{"compound": "SrPtAl2", "space_group": "R-3m", "method": "HISS", "density of states N(E) averaged over approximately EF ± 0.4 eV [states/eV per atom]": 0.538}
{"compound": "Ta2Ti3C5", "space_group": "Immm", "method": "r²SCAN+rVV10", "formation enthalpy [eV atom⁻¹]": -1.0}
{"compound": "LiN3", "space_group": "C2/m", "system": "Mg substituting for Li, 1 in 12", "method": "v2-sregTM", "remark": "doubtful", "net spin magnetic moment per cell [Bohr magnetons]": 0.479, "highest spin moment of any atom [Bohr magnetons]": 0.027}
{"compound": "Sc3Co2Al4", "space_group": "P-6", "system": "Al_Sc×, 27-site supercell, all Δμ = 0 relative to the elemental phases", "method": "DFT (PBEsol)", "formation enthalpy [eV]": 0.8}
{"compound": "Mg2Pt3Al", "space_group": "Cmmm", "system": "(0 1 0) surface plane, t_film = 12.3 Å", "method": "HSE06 hybrid DFT", "calculated E_gap [eV]": 0.0}
{"compound": "Si4GeCSn2", "space_group": "Pm", "method": "DFT (PBEsol)", "calculated E_gap [eV]": 0.0}
{"compound": "VNi14Si", "space_group": "P4/mmm", "system": "v_Ni× (site 2 of 5), 32-site supercell, all Δμ = 0 relative to the elemental phases", "method": "DFT (PBEsol)", "formation enthalpy [eV]": 1.4}
{"compound": "Ca2Ag", "space_group": "I4/mmm", "system": "(1 0 0) surface plane, t_film = 5.5 Å", "method": "HSE06 hybrid DFT", "remark": "doubtful", "density of states N(E) averaged over approximately EF ± 0.2 eV [states/eV per atom]": 0.698}
{"compound": "HfNbSn", "space_group": "I4/mmm", "system": "(100) surface, 6.0 Å film", "method": "HSE06 hybrid DFT", "remark": "doubtful: it includes the strain energy of another functional's geometry", "surface energy per unit area [J m⁻²]": 2.1}
{"compound": "UPt5", "space_group": "F-43m", "system": "Au_Pt (6-fold site), dopant: Au, 5%", "method": "PBEsol+SOC", "remark": "doubtful", "density of states N(E) averaged over approximately EF ± 0.4 eV [states/eV per atom]": 1.233, "net spin magnetic moment per cell [Bohr magnetons]": 1.651, "highest spin moment of any atom [Bohr magnetons]": 0.531, "maximum absolute site-resolved orbital moment m_orb [Bohr magnetons]": 0.794}
{"compound": "Mg3ZrTa2Zn3Sn3", "space_group": "P-1", "method": "PET-MAD-S 1.6 (machine-learned potential)", "K0 [GPa]": 85}
{"compound": "KAgCl3", "space_group": "C2/c", "system": "Ag_i×, 30-site supercell, all Δμ = 0 relative to the elemental phases", "method": "TM", "remark": "doubtful: it includes the strain energy of another functional's geometry", "formation enthalpy [eV]": -0.1}
{"compound": "ScHf2Zr4", "space_group": "R-3m", "system": "(0001) surface, 17.9 Å film", "method": "HSE06 hybrid DFT", "work function φ [eV]": 4.5}
{"compound": "ordered LaNiGe0.5Si0.5", "space_group": "P-6m2", "system": "V_Ni× (next to 3 Ge), supercell of 24 atoms", "method": "r²SCAN+rVV10", "density of states N(E) averaged over approximately EF ± 0.4 eV [states/eV per atom]": 0.832}
{"compound": "ordered MgIn0.8Al0.2", "space_group": "P4/mmm", "system": "(1 1 0) surface plane, t_film = 8.9 Å", "method": "DFT (PBEsol)", "work function φ [eV]": 4.0}
{"compound": "La2Y4Sn3O2", "space_group": "I4/mmm", "system": "neutral Y-on-Sn antisite (8-fold site), 33-atom cell, from the pure elements", "method": "MACE-MPA-0 (machine-learned potential)", "formation enthalpy [eV]": 5.5}
{"compound": "SrMnTeO6", "space_group": "P312", "method": "DFT (PBEsol)", "K0 [GPa]": 106}
{"compound": "LuPdAl", "space_group": "P31m", "system": "Ni_Pd (6-fold site), 1 out of 9", "method": "DFT (PBEsol)", "density of states N(E) averaged over approximately EF ± 0.4 eV [states/eV per atom]": 0.629}
{"compound": "sellaite (magnesium difluoride)", "system": "(1 1 0) surface plane, t_film = 16.4 Å", "method": "r²SCAN+D4", "calculated direct gap Eg,dir [eV]": 6.994, "experiment": "bulk MgF2 (P42/mnm): band gap 12.0 eV"}
{"compound": "Mg2Hf2CuAgZn2", "space_group": "P-4m2", "method": "DFT (PBEsol)", "remark": "doubtful", "density of states N(E) averaged over approximately EF ± 0.4 eV [states/eV per atom]": 0.369}
{"compound": "Sc6Sb2P", "space_group": "P-62m", "method": "vdW-DF-cx", "stiffness matrix element C33 [GPa]": 143.2, "stiffness matrix element C44 [GPa]": 64.61, "Voigt-Reuss-Hill Poisson ratio ν_VRH": 0.236}
{"compound": "Ga4NP2Sb", "space_group": "P3m1", "system": "(11-20) surface, 7.6 Å film", "method": "r²SCAN+D3(BJ)-ATM", "surface energy per unit area [J m⁻²]": 0.3}
{"compound": "Ge2Si3C5", "space_group": "Imm2", "system": "neutral C-on-Ge antisite (next to 2 C), 50-atom cell, from the pure elements", "method": "DFT-LDA", "remark": "doubtful: it includes the strain energy of another functional's geometry", "formation enthalpy [eV]": 0.5}
{"compound": "ScTi7In2C4P2", "space_group": "P3m1", "system": "middle pair", "method": "r²SCAN+SOC", "density of states N(E) averaged over approximately EF ± 0.4 eV [states/eV per atom]": 0.467}